Compound & Space group & System & Theory & Remark & Energy of formation [eV] \\
\hline
ordered BaPt$_3$Sn$_{0.5}$Ge$_{0.5}$ & C2/m & neutral interstitial hydrogen atom, 30-atom supercell, referenced to the pure elements & SCAN & doubtful: it includes the strain energy of another functional's geometry & -0.01 \\
Mg$_5$Rh$_4$Ga$_2$ & P-1 & neutral rhodium vacancy (11-fold site), 33-atom supercell, referenced to the pure elements & HSE & doubtful: it includes the strain energy of another functional's geometry & 2.23 \\
PbSn2S3 & P-1 & neutral Sn-on-Pb antisite, 36-atom cell, from the pure elements & PET-MAD-S 1.6 (machine-learned potential) & - & 0.25 \\
SrPb$_2$Te$_3$ & P-3m1 & neutral tellurium vacancy (next to 3 Pb and 3 Sr), 24-atom supercell, referenced to the pure elements & r²SCAN+rVV10 & - & 3.28 \\
ordered Mg$_{0.75}$Zn$_{0.25}$La & P4/mmm & neutral magnesium vacancy (8-fold site), 32-atom supercell, referenced to the pure elements & GGA-PBEsol & - & 1.30 \\
InGa$_2$P$_3$ & Pmn2$_1$ & neutral indium on the gallium site (site 2 of 2), 24-atom supercell, referenced to the pure elements & LAK & doubtful: it includes the strain energy of another functional's geometry & 0.57 \\
LaAl$_3$Ge$_2$ & P6$_3$/mmc & neutral interstitial hydrogen atom, 48-atom supercell, referenced to the pure elements & PET-OMat-S (machine-learned potential) & - & -0.05 \\
MgMoO$_4$ (magnesium molybdate) & Cmcm & neutral interstitial copper atom, 36-atom supercell, referenced to the pure elements & r²SCAN & - & 2.22 \\